Cl1 In1 O3 Ra2 (P4/nmm) was studied in DFT (r2SCAN), where its average atomic basin volume of radium from Bader analysis equals 27.4 Å^3, its average atomic basin volume of indium from Bader analysis equals 12.6 Å^3, its average atomic basin volume of oxygen from Bader analysis equals 15.3 Å^3 and its average atomic basin volume of chlorine from Bader analysis equals 30.4 Å^3.
Sc2Cr3Si4 (P41212) was studied in DFT (r2SCAN), where its average atomic basin volume of scandium from Bader analysis equals 10.5 Å^3, its average atomic basin volume of chromium from Bader analysis equals 11.8 Å^3 and its average atomic basin volume of silicon from Bader analysis equals 18.5 Å^3.
KTl2OsCl8 (P2/m) was studied in r²SCAN+rVV10, where its average atomic basin volume of potassium from Bader analysis equals 22.3 Å^3, its average atomic basin volume of thallium from Bader analysis equals 30.2 Å^3, its average atomic basin volume of osmium from Bader analysis equals 13.2 Å^3 and its average atomic basin volume of chlorine from Bader analysis equals 30.3 Å^3.
Au1 Si1 Y1 (Pmmm) was studied in DFT (r2SCAN), where its average atomic basin volume of yttrium from Bader analysis equals 15.3 Å^3, its average atomic basin volume of gold from Bader analysis equals 26.8 Å^3 and its average atomic basin volume of silicon from Bader analysis equals 19.6 Å^3.
Within DFT (r2SCAN), Sc4SiS2 (Cmcm) is found to have an average atomic basin volume of scandium from Bader analysis of 12.8 Å^3, an average atomic basin volume of silicon from Bader analysis of 33.6 Å^3 and an average atomic basin volume of sulfur from Bader analysis of 25.0 Å^3.
Eu2 Li1 Pd4 Si3 (P-4m2) was studied in DFT (r2SCAN), where its average atomic basin volume of lithium from Bader analysis equals 3.2 Å^3, its average atomic basin volume of europium from Bader analysis equals 18.9 Å^3, its average atomic basin volume of palladium from Bader analysis equals 22.3 Å^3 and its average atomic basin volume of silicon from Bader analysis equals 16.5 Å^3.
Ac2TiVO6 (P21/c) was studied in r²SCAN+U, where its average atomic basin volume of actinium from Bader analysis equals 20.1 Å^3, its average atomic basin volume of titanium from Bader analysis equals 6.7 Å^3, its average atomic basin volume of vanadium from Bader analysis equals 8.8 Å^3 and its average atomic basin volume of oxygen from Bader analysis equals 12.2 Å^3.
Within DFT (r2SCAN), F7 Na1 Tl2 (R-3m) is found to have an average atomic basin volume of sodium from Bader analysis of 8.4 Å^3, an average atomic basin volume of thallium from Bader analysis of 14.2 Å^3 and an average atomic basin volume of fluorine from Bader analysis of 14.3 Å^3.
Within r²SCAN+rVV10, Mo2 O8 Zr1 (C2/m) is found to have an average atomic basin volume of zirconium from Bader analysis of 10.2 Å^3, an average atomic basin volume of molybdenum from Bader analysis of 10.4 Å^3 and an average atomic basin volume of oxygen from Bader analysis of 15.8 Å^3.
Within r²SCAN+rVV10, K3 Se6 Th2 Tl1 (C2/m) is found to have an average atomic basin volume of potassium from Bader analysis of 22.1 Å^3, an average atomic basin volume of thallium from Bader analysis of 31.7 Å^3, an average atomic basin volume of thorium from Bader analysis of 22.7 Å^3 and an average atomic basin volume of selenium from Bader analysis of 39.9 Å^3.
Hf1 In5 Zr6 (P2/m) was studied in DFT (r2SCAN), where its average atomic basin volume of hafnium from Bader analysis equals 21.4 Å^3, its average atomic basin volume of zirconium from Bader analysis equals 18.9 Å^3 and its average atomic basin volume of indium from Bader analysis equals 26.2 Å^3.
Ba2MnTiO6 (R-3m) was studied in r²SCAN+U, where its average atomic basin volume of barium from Bader analysis equals 21.3 Å^3, its average atomic basin volume of manganese from Bader analysis equals 6.7 Å^3, its average atomic basin volume of titanium from Bader analysis equals 6.8 Å^3 and its average atomic basin volume of oxygen from Bader analysis equals 12.4 Å^3.
Within DFT (r2SCAN), Ag2 Ca7 Pd2 (Imm2) is found to have an average atomic basin volume of calcium from Bader analysis of 17.3 Å^3, an average atomic basin volume of palladium from Bader analysis of 48.9 Å^3 and an average atomic basin volume of silver from Bader analysis of 48.0 Å^3.
Cr1 Sb3 Yb1 (Pbcm) was studied in DFT (r2SCAN), where its average atomic basin volume of ytterbium from Bader analysis equals 17.1 Å^3, its average atomic basin volume of chromium from Bader analysis equals 13.2 Å^3 and its average atomic basin volume of antimony from Bader analysis equals 30.6 Å^3.
Within r²SCAN+U, K2CuPdF6 (I4/mmm) is found to have an average atomic basin volume of potassium from Bader analysis of 18.8 Å^3, an average atomic basin volume of copper from Bader analysis of 8.6 Å^3, an average atomic basin volume of palladium from Bader analysis of 13.9 Å^3 and an average atomic basin volume of fluorine from Bader analysis of 13.9 Å^3.
Within r²SCAN+rVV10, Laves phase CsBi2 (Fd-3m) is found to have an average atomic basin volume of cesium from Bader analysis of 36.0 Å^3 and an average atomic basin volume of bismuth from Bader analysis of 38.8 Å^3.
Al1 Cs1 O8 Si3 (P-1) was studied in DFT (r2SCAN), where its average atomic basin volume of cesium from Bader analysis equals 35.6 Å^3, its average atomic basin volume of aluminum from Bader analysis equals 3.5 Å^3, its average atomic basin volume of silicon from Bader analysis equals 2.8 Å^3 and its average atomic basin volume of oxygen from Bader analysis equals 18.2 Å^3.
Pt5Ga2Al (Pbam) was studied in DFT (r2SCAN), where its average atomic basin volume of platinum from Bader analysis equals 18.6 Å^3, its average atomic basin volume of gallium from Bader analysis equals 10.4 Å^3 and its average atomic basin volume of aluminum from Bader analysis equals 4.6 Å^3.
Within DFT (r2SCAN), Au3 Ca2 Si1 (Cm) is found to have an average atomic basin volume of calcium from Bader analysis of 13.5 Å^3, an average atomic basin volume of gold from Bader analysis of 27.5 Å^3 and an average atomic basin volume of silicon from Bader analysis of 17.8 Å^3.
Within r²SCAN+rVV10, Pd4 Sb4 Sr3 (Pmmm) is found to have an average atomic basin volume of strontium from Bader analysis of 19.5 Å^3, an average atomic basin volume of palladium from Bader analysis of 24.7 Å^3 and an average atomic basin volume of antimony from Bader analysis of 29.7 Å^3.
Within DFT (r2SCAN), Ca3Pt2P3 (Cmcm) is found to have an average atomic basin volume of calcium from Bader analysis of 13.4 Å^3, an average atomic basin volume of platinum from Bader analysis of 25.7 Å^3 and an average atomic basin volume of phosphorus from Bader analysis of 23.6 Å^3.
CdCr2SeS3 (Imm2) was studied in DFT (r2SCAN), where its average atomic basin volume of cadmium from Bader analysis equals 20.3 Å^3, its average atomic basin volume of chromium from Bader analysis equals 10.2 Å^3, its average atomic basin volume of selenium from Bader analysis equals 27.2 Å^3 and its average atomic basin volume of sulfur from Bader analysis equals 24.4 Å^3.
Within DFT (r2SCAN), Co3 Ga4 Pd1 (Pmmm) is found to have an average atomic basin volume of cobalt from Bader analysis of 12.3 Å^3, an average atomic basin volume of palladium from Bader analysis of 15.9 Å^3 and an average atomic basin volume of gallium from Bader analysis of 11.8 Å^3.
Within r²SCAN+rVV10, P2 Se6 Zr1 (R3) is found to have an average atomic basin volume of zirconium from Bader analysis of 13.9 Å^3, an average atomic basin volume of phosphorus from Bader analysis of 14.9 Å^3 and an average atomic basin volume of selenium from Bader analysis of 33.4 Å^3.